Calculated properties

| Crystal | Space group | Case | Theory | Result |
|---|---|---|---|---|
| ZnLi₂S₂ | No. 156 | treated as non-magnetic | r2SCAN | D_calc 2.88 g/cm3; cohesive energy per atom 3.36 eV/atom |
| Cu₂La₂O₅ | No. 55 | - | r2SCAN+U | D_calc 7.06 g/cm3; decomposition energy (negative if stable) 33 meV per atom |